r²SCAN+rVV10 gives the reaction P-O + HF → P-F + H-O of one molecule with one P-O bond in glassy phosphosilicate network of composition Si32P4O74 with 0.125 P atoms per Si (attack on P in one PO4 unit, breaking a representative 1.56 Å bond to the O that bridges 1 P and 1 Si at 143°) (remark: the glass is a bond-switching model) a calculated zone-center band gap of the bare supercell before adding the molecule of 5.85 eV, a calculated supercell band gap at Γ with the unreacted molecule nearby of 5.88 eV and a calculated Γ-point band gap of the product supercell of 5.83 eV.
PBE0-D3(BJ) on r²SCAN+rVV10 geometries gives the reaction Si-N + HF → Si-F + H-N of one molecule with one Si-N bond in Si2N2O (amorphous) (for a single 1.73 Å bond selected for its low transition-state energy, attacked Si coordinated by 3 O and 1 N, leaving N by 3 Si at 116° and 123° to that bond) (remark: a learned potential made the glass; the highest of 2 saddles; the attacked bond doesn't fully break) a calculated supercell bandgap at the Γ point in the transition state of 5.38 eV.
PBE0-D3(BJ) on r²SCAN+rVV10 geometries predicts that the reaction Zr-O + H2O → Zr-OH + H-O of one molecule with one Zr-O bond in ZrSiO4 (amorphous) (for cleavage of one 2.02 Å bond chosen for its low final-state energy, with attack on Zr bound to 6 O and the leaving O bridging 3 Zr at 92° and 159° to the cleaved bond) (remark: a learned potential made the glass; the attacked bond doesn't fully break) has a calculated Γ-point band gap of the product supercell of 6.07 eV.
PBE0-D3(BJ) on r²SCAN+rVV10 geometries predicts that the reaction Si-O + H2O → Si-OH + H-O of one molecule with one Si-O bond in amorphous Si42C10O64 cell representing H-free SiOC with 9 at.% C (at a typical Si–O–Si linkage of 139°, breaking bond 1.63 Å, target Si bonded to 3 O and 1 C, leaving O to 2 Si) (remark: the glass is a bond-switching model; the highest of 3 saddles) has a calculated supercell bandgap at the Γ point in the transition state of 6.97 eV.